Simulation summary

Crystal, Space group, Case, Theory, Remark, Surface formation energy [J/m2]
NbNiB2, "Pnma, #62", "(001) facet, 4.1 Å thick", vdW-DF3-opt2, doubtful: it includes the strain energy of another functional's geometry, 3.23
Hf3NiGe2, "Pnma, #62", "(100) facet, 10.6 Å thick", DFT (PBEsol), -, 1.99
PdAuNiSn2, "P3m1, #156", "(11-20) facet, 8.7 Å thick", hybrid DFT (HSE06), doubtful: it includes the strain energy of another functional's geometry, 0.94
SrPd2Al, "Pmmn, #59", "(010) facet, 13.7 Å thick", DFT (r2SCAN), -, 1.14
Co2Ga2Sn, "P-3m1, #164", "(0001) facet, 14.6 Å thick", r2SCAN+rVV10, -, 1.86
CaPtP, "P-6m2, #187", "(11-20) facet, 22.1 Å thick", DFT (r2SCAN), -, 1.28
PdSe, P42/mmc, "(101) surface, 6.3 Å film", DFT (r2SCAN), -, 0.52
Ag3CuIn3, P63/mmc, "(10-11) surface, 7.6 Å film", hybrid DFT (HSE06), doubtful: it includes the strain energy of another functional's geometry, 0.69
Co7Cu, Imm2, "(100) surface, 3.7 Å film", DFT (r2SCAN), -, 2.48
La6PS5, C2/m, "(010) surface, 18.6 Å film", N12, doubtful: it includes the strain energy of another functional's geometry, 0.95
Sr2ZnPAs, "Cmc21, #36", "(110) facet, 16.3 Å thick", r2SCAN+D3(BJ)-ATM, -, 1.08
Ba2Pt6GeAs, "R-3m, #166", "(11-20) facet, 10.0 Å thick", HSEsol, doubtful: it includes the strain energy of another functional's geometry, 0.98
CaIn2SnBi2, "Pmc21, #26", "(110) facet, 4.2 Å thick", hybrid DFT (HSE06), doubtful: it includes the strain energy of another functional's geometry, 0.37
MnGe2, "I4/mcm, #140", "(100) facet, 11.7 Å thick", DFT (PBEsol), -, 1.88
Ba2SnTe3, "P-3m1, #164", "(11-20) facet, 11.9 Å thick", MACE-MPA-0 (machine-learned potential), -, 0.38
MgZn3O4, C2/m, "(001) surface, 11.1 Å film", hybrid DFT (HSE06), -, 0.69
NpSi, Cmcm, "(001) surface, 6.8 Å film", hybrid DFT (HSE06), doubtful: it includes the strain energy of another functional's geometry, 1.32
MoRu, C2, "(100) surface, 14.0 Å film", PET-OMat-S (machine-learned potential), -, 2.59
Ta2VSi2, "P4/mbm, #127", "(100) facet, 6.4 Å thick", PET-OMat-S (machine-learned potential), -, 2.53
LaNiAs2, "P4/nmm, #129", "(100) facet, 4.0 Å thick", DFT (PBEsol), -, 0.93
CaAuAs, "P-6m2, #187", "(11-20) facet, 6.5 Å thick", hybrid DFT (HSE06), doubtful: it includes the strain energy of another functional's geometry, 0.80
Ca3Y, "P4/nmm, #129", "(101) facet, 11.1 Å thick", DFT (r2SCAN), -, 0.65
HfNiGe2, "Pmn21, #31", "(100) facet, 3.9 Å thick", DFT (PBEsol), -, 1.37
Sc3Mn2PdGe3, "Amm2, #38", "(010) facet, 11.3 Å thick", HSE03, not the ground state; doubtful: it includes the strain energy of another functional's geometry, 1.64